compound; space group; system; expt.; theory; result
BeTiO3; R3c; -; -; r²SCAN; "electronic contribution to the dielectric constant 5.51; min. optical phonon freq. (Γ point) 137 cm^-1; highest phonon frequency at Γ with the non-analytical term correction 1050 cm^-1"
RbMgScF6; F-43m; temperature: 300; -; Boltzmann equation in r2SCAN; Tr(κ_L)/3 (r2SCAN, T = 300 K) 4.5 W/m·K
WO3; R3; -; "WO3 (P21/c): cohesive energy 2439.8 kJ/mol (enthalpy of atomisation at 298.15 K); WO3 (monoclinic, P21/c): density 7.2 g/cm³"; r²SCAN; "density ρ 5.67 g/cm^3; decomposition energy ΔE_d (compound minus competing phases) 30 meV per atom; cohesive energy (E_coh) 6.41 eV atom⁻¹"
TbCuTe2; P3m1; -; -; r²SCAN; mean atomic volume 28.2 Å³ per atom
Li3UO4; I4/mmm; -; -; r2SCAN+U; calculated minimum vertical gap between the valence and conduction bands 2.32 eV
Li4AgCl5; I4/mmm; carriers: both; -; a calculation of masses (PBEsol's bands fitted to HSE06's, with spin-orbit coupling only for holes); "minimum same-k energy spacing from the lowest conduction band to the next near the conduction band minimum in HSE06 2.16 eV; average hole effective mass (HSE06) 0.55 m_0; m_h* in the lightest direction (HSE06) 0.37 m_0; hole density-of-states effective mass (HSE06) 1.80 m_0; assured hole density-of-states effective mass (HSE06) 1.80 m_0; HSE06 hole complexity factor 5.9"
MoO3; P2_1/c; -; -; r2SCAN+D4, averaged at 300 K; mean hole effective mass m_h* 3.66 m_0
orthorhombic KCdF3; Pnma; -; -; r²SCAN; net magnetic moment μ 0.00 μB per atom